Formula  Symmetry  Case  Theory  Remark  Result
InGaNAs  P3m1  +1% biaxial strain in the (11-20) plane  PBEsol  -  volume 19.0 Å^3/atom
PtSn$_3$S$_8$  R$\bar{3}$m  -  RPBE  doubtful: it includes the strain energy of another functional's geometry  formation energy per atom -0.32 eV per atom
AuLiB$_2$Si$_2$  P$\bar{3}$m1  -  TPSS  -  calculated bandgap 0.00 eV
PbSnSeTe  R3m  -  revPBE  -  formation energy per atom -0.39 eV per atom
HgAc$_4$LiGe$_2$  R$\bar{3}$m  +1% uniaxial strain along [0001]  r2SCAN  -  cell length a 5.572 angstrom; cell parameter along the c axis 27.82 angstrom; volumetric mass density 8.398 g cm⁻³; average nearest-neighbor distance 3.370 angstrom; minimum first-shell coordination distance d$_{min}$ of Ac 3.336 angstrom; maximum first-shell Ac–neighbour separation r$_{max}$ 3.965 angstrom
Al$_3$In$_2$As$_5$  R3m  +3% biaxial strain in the (0001) plane, other dimensions held  LDA  -  calculated bandgap 0.30 eV
InCuClBr  Amm2  -  rev-vdW-DF2  -  volume 22.6 Å^3/atom
Zn$_3$Mg$_3$P$_4$  P$\bar{4}$3m  -  PBE  -  volume 19.9 Å^3/atom
SnSiGe$_2$  P3m1  -  PET-MAD-S 1.6+D3(BJ) (machine-learned potential)  without LO-TO splitting  highest Γ-point phonon frequency 390 cm^-1
InTe$_2$  P$\bar{3}$m1  +2% biaxial strain in the (001) plane  PW91  -  mean density of states in a window of roughly ±0.2 eV centred on E$_F$ 0.604 states/eV per atom; strain energy 4.277 meV/atom; average of the two in-plane principal stresses (tension taken as positive) 1.109 GPa
high quartz (SiO$_2$)  -  -  rSCAN  doubtful: it includes the strain energy of another functional's geometry  total-energy difference E − E_Imma -7.39 meV/atom
Pd2InAl3  Fmm2  -  PBEsol  -  formation energy per atom -0.49 eV per atom